| formula | space group | expt. | functional | result |
|---|---|---|---|---|
| Lu2Hf2O7 | No. 40 | - | HSE06, of the electrons alone, at long wavelengths | optical anisotropy Δn 0.042; refr. index 1.999 |
| fergusonite LaNbO4 | - | refractive index 2.187 (fergusonite, single crystal, greatest principal value) | r²SCAN, of the electrons alone, at long wavelengths | optical anisotropy Δn 0.092; refr. index 2.100 |
| CeThTi6O16 | No. 8 | - | r²SCAN, of the electrons alone, at long wavelengths | optical anisotropy Δn 0.188; refr. index 2.408 |
| LuMgAlO4 | No. 62 | - | HSE06, of the electrons alone, at long wavelengths | optical anisotropy Δn 0.051; refr. index 1.878 |
| Zr2Sb2O7 | C2/c | - | r²SCAN, of the electrons alone, at long wavelengths | optical anisotropy Δn 0.128; refr. index 2.276 |
| GdTaO4 | P2/c | - | HSE06, on the structure from r²SCAN, of the electrons alone, at long wavelengths | optical anisotropy Δn 0.098; refr. index 2.041 |
| NdThGeTaO8 | No. 82 | - | r²SCAN, of the electrons alone, at long wavelengths | optical anisotropy Δn 0.037; refr. index 2.052 |
| Ba4Au2WO6 | No. 164 | - | r²SCAN, of the electrons alone, at long wavelengths | optical anisotropy Δn 0.060; refr. index 2.077 |
| Sr5LaAlHf3Ge2O18 | No. 143 | - | r²SCAN, of the electrons alone, at long wavelengths | optical anisotropy Δn 0.009; refr. index 2.019 |
| Sr2ZrSnSi2O10 | No. 2 | - | HSE06, of the electrons alone, at long wavelengths | optical anisotropy Δn 0.051; refr. index 1.782 |
| Ca2ErTaO6 | No. 146 | - | r²SCAN, of the electrons alone, at long wavelengths | optical anisotropy Δn 0.032; refr. index 1.987 |
| pseudobrookite Sc2TiO5 | - | - | r²SCAN, of the electrons alone, at long wavelengths | optical anisotropy Δn 0.064; refr. index 2.107 |
| Ca2ScTaO6 | R3 | - | r²SCAN, of the electrons alone, at long wavelengths | optical anisotropy Δn 0.035; refr. index 2.051 |
| CdHfTa2O8 | No. 15 | - | HSE06, of the electrons alone, at long wavelengths | optical anisotropy Δn 0.087; refr. index 2.072 |
| La2O2(SO4) | No. 15 | - | HSE06, of the electrons alone, at long wavelengths | optical anisotropy Δn 0.067; refr. index 1.842 |
| Ba3V2O8 | No. 166 | - | r²SCAN, of the electrons alone, at long wavelengths | optical anisotropy Δn 0.011; refr. index 1.918 |
| NdYAl2O6 | P21/m | - | r²SCAN, of the electrons alone, at long wavelengths | optical anisotropy Δn 0.035; refr. index 2.006 |
| CeTh7O16 | No. 166 | - | r²SCAN, of the electrons alone, at long wavelengths | optical anisotropy Δn 0.018; refr. index 2.191 |
| Lu4Sc4GaAl7O24 | No. 2 | - | HSE06, of the electrons alone, at long wavelengths | optical anisotropy Δn 0.040 |
| Ba3Mo2O9 | P63/mmc | - | r²SCAN+U, of the electrons alone, at long wavelengths | optical anisotropy Δn 0.038; refr. index 1.944 |
| α-Sr3(PO4)2 | - | - | HSE06, of the electrons alone, at long wavelengths | optical anisotropy Δn 0.008; refr. index 1.696 |
| Gd2MgZrO6 | No. 146 | - | HSE06, of the electrons alone, at long wavelengths | optical anisotropy Δn 0.050; refr. index 1.972 |
| Ba5Sr2O5(O2)2 | No. 139 | - | r²SCAN, of the electrons alone, at long wavelengths | optical anisotropy Δn 0.094; refr. index 1.925 |
| Y2ZnGa2O7 | No. 58 | - | r²SCAN, of the electrons alone, at long wavelengths | optical anisotropy Δn 0.006; refr. index 1.971 |